Simulation summary

1. lead zirconium titanium oxide Pb₄ZrTi₃O₁₂ [I4mm]: DFT (r2SCAN) largest linear electro-optic coefficient 24.9 pm/V, maximum electro-optic figure of merit n³r 354 pm/V, max. EO figure of merit n³r/εr (εr parallel to the field) 6.91 pm/V
2. RhPS [Pca2₁]: DFT (r2SCAN) electron polaron coupling constant α 0.122, electron-polaron binding energy Eb 5.7 meV, polaron mass for electrons 0.49 m_0, mean longitudinal optical phonon energy 47 meV
3. silver gallium aluminum telluride Ag₂GaAlTe₄ [I-4], positive charge carriers (holes): r2SCAN + SOC highest power factor normalised by the relaxation time at 300 K with a Seebeck coefficient of magnitude no less than 100 microvolts per K 5.3 ×10¹⁰ W/(m K² s)
4. rocksalt NdN: hybrid DFT (HSE06) intrinsic S at 300 K -408 uV/K, intrinsic S at 600 K -187 uV/K, intrinsic S at 900 K -106 uV/K